Calculated properties

1. Zr2Zn [I4/mmm]: RPBE + Boltzmann transport with electron-phonon scattering (remark: the same calculation in r2SCAN missed its lab check; the lattice has imaginary phonons at 295 K in one or more functionals) ρph along the a axis at 295 K 50.0 uOhm cm, ρph along the c axis at 295 K 73.6 uOhm cm, phonon-limited electrical resistivity at 295 K from the direction-averaged conductivity 56.0 uOhm cm, carrier mean free path of the electrons at 295 K, as the ρλ product over the electron-phonon resistivity 1.95 nm
2. bare Ru(0001), ordered monolayer of the thiol C6H6S (R-SH → RS* + ½ H2, R = phenyl), 4.54 molecules per nm², 2 per cell: r²SCAN+rVV10 on rev-vdW-DF2 geometries (remark: this kind of calculation missed its lab check; such changes were mostly too negative) work function shift relative to the uncoated surface -2.21 eV
3. the first intermediate in the aqueous cleavage of the Si-N bond of Si(NHSiH3)2F-NHSiH3 (a cluster model of silicon nitride) by water (helped by H2SO4), 3 further explicit waters, etchant at 1 mol/L, its parts already together, associative path; at this point: adduct: ωB97M-V/SMD//B3LYP-D4 WBI of the Si–N bond to the leaving group 0.51, charge of the central Si in Knizia's intrinsic atomic orbital scheme 1.78 e, intrinsic atomic orbital (IAO) charge of the departing nitrogen -0.94 e, Wiberg bond order of the new Si–O bond 0.45
4. NH2⁻ + SnCl fragmentation channel in DEA to gaseous SnCl(NH2): ωB97M-V//ωB97X-D3(BJ) (remark: not checked against measurements) thermochemical threshold Eth(0 K) 2.58 eV
5. porous OSG low-k dielectric (SiCOH) with Si:CH3 = 3:2 (represented by Si27C18O45H54), reaction Si-O + H2O → Si-OH + H-O of one molecule with one Si-O bond, mean over 3 typical bonds: r²SCAN+rVV10 (remark: this method missed its lab check on reaction energies; the glass is a bond-switching model) energy change on reaction, starting from the free gas and the gas-free glass (negative when favoured) -0.01 eV
6. amorphous WO3 with 4.1 OH per nm² (a model of tungsten's native oxide), reaction O-H* + HfCl4 → O-HfCl3* + HCl, 1.46 nm² cell: r²SCAN+rVV10 (remark: one patch of a glass that a learned potential made) H–Cl separation at the saddle point for the bond that forms 1.41 Å, Hf–O separation at the saddle point for the bond that forms 2.14 Å, dTS(O–H) of the bond cleaved in the reaction 1.43 Å, dTS(Hf–Cl) of the bond cleaved in the reaction 2.73 Å, lower bound for the imaginary normal-mode frequency of the first-order saddle point 273 cm^-1, ΔE_ZPE of the transition state with respect to the isolated reactants -0.11 eV
7. gaseous Se(SH)⁺, triplet, cation of: (sulfanyl)selenium: r²SCAN-D4//ωB97X-D3(BJ) (remark: the singlet is spin-contaminated, so the true gap may differ much; a ground state's spin is unsure) singlet energy relative to the triplet (without ZPE) 0.04 eV
8. Al3Ni [Pnma], 0.2 at.% excess Al: RPBE + dilute-defect thermodynamics (remark: the same calculation in r2SCAN missed its lab check on diffusion in compounds; a lower path may exist) Q_eff (Ni vacancy, ∥ c, 300 °C), formation plus migration 2.38 eV, effective activation energy for diffusion along c via the Al antisite-vacancy pair at 300 °C (formation + migration) 2.65 eV, effective activation energy for diffusion along c via the Ni antisite-vacancy pair at 300 °C (formation + migration) 4.82 eV